[PBE] rhombohedral Bi2GaIn in R-3m, Ge-for-In substitution, sublattice concentration 1/7: a = 4.269 Å, unit cell dimension c = 22.00 Å, ⟨dNN⟩ (dopant site, 6-fold coordination) = 3.055 Å, relative change in volume per atom = -1.060 %
[PBEsol] rhombohedral nickel orthotellurate in R3, Fe-for-Ni substitution (site 3 of 3), sublattice concentration 1/12: a = 5.077 Å, unit cell dimension c = 13.79 Å, ⟨dNN⟩ (dopant site, 6-fold coordination) = 2.055 Å, relative change in volume per atom = 0.712 %
[PBE] monoclinic GeO8Si3 in C2/m, F-for-O substitution (site 1 of 3), 4.17% F doping: a = 8.646 Å, unit-cell edge length b = 5.537 Å, unit cell dimension c = 4.344 Å, ⟨dNN⟩ (dopant site, 3-fold coordination) = 1.979 Å, relative change in volume per atom = 2.573 %
[r2SCAN] orthorhombic CNNb2 in Imm2: a = 3.003 Å, unit-cell edge length b = 5.721 Å, unit cell dimension c = 5.205 Å